Simulation summary

r2SCAN+rVV10 predicts that SnSi<sub>5</sub>P<sub>6</sub> (Cm, #8) has an average distance d<sub>avg</sub> from Sn to the 3 nearest atoms of 2.498 Å and an average distance d<sub>avg</sub> from Si to the 3 nearest atoms of 2.270 Å.